Calculated properties

Formula  Theory  Molar enthalpy of reaction, Δ_rH_m, at 298 K [kJ mol⁻¹]
gas-phase reaction BMe3 + HF → BMe2F + CH4  ωB97M(2)//PBE0-D3(BJ)  -150.5